DFT (LDA) run on PdNi2Ga (space group P4/mmm, tetragonal) finished: net magnetic moment = 0.14 μB/atom
B3LYP run on TiOsIrAl (space group F-43m, cubic) finished: theoretical band gap = 1.32 eV
HSE03 run on Ba2FeO2F2 (space group I4/mmm, tetragonal) finished: net magnetic moment = 0.57 μB/atom
WC run on Sn6SiO8 (space group F-43m, cubic) (remark: doubtful) finished: hole mass (harmonic mean over directions) = 0.743 m_e
DFT (r2SCAN) run on NaLiAl2Se4 (space group I-4, tetragonal) (remark: doubtful) finished: hole mass (harmonic mean over directions) = 0.674 m_e
DFT-PBEsol run on Cd2SnS2Te (space group P3m1, trigonal) finished: lowest optical phonon at the zone centre (negative if imaginary) = 58.25 cm⁻¹
DFT-PBEsol run on Ga3As2Sb (space group Cm, monoclinic) finished: lowest optical phonon at the zone centre (negative if imaginary) = 46.63 cm⁻¹
AM05 run on MgSe2 (space group R-3m, rhombohedral), +1.2% (0001) biaxial strain finished: density of states within about 0.2 eV of the Fermi level = 0.100 states/eV per atom, energy relative to the unstrained cell = 1.820 meV/atom, mean in-plane stress, positive in tension = 1.012 GPa
revTPSS run on LiNaAl2S4 (space group I-4, tetragonal) finished: formation energy = -1.27 eV/atom
DFT-PBEsol run on Ba4MgTe5 (space group I4/mmm, tetragonal) finished: lowest optical phonon at the zone centre (negative if imaginary) = -121.8 cm⁻¹
HSE06+D3 run on Hf2SnSe6 (space group P-3m1, trigonal), +1.5% (0001) biaxial strain finished: theoretical smallest direct gap = 1.884 eV, energy relative to the unstrained cell = 4.799 meV/atom, mean in-plane stress, positive in tension = 1.974 GPa
DFT (r2SCAN) run on YSi2 (space group P6/mmm, hexagonal), uniaxial strain ∥ [0001]: -0.8% finished: theoretical band gap = 0.00 eV; vs measured: unstrained YSi2 (phase not stated): band gap 0 eV (metallic, no gap)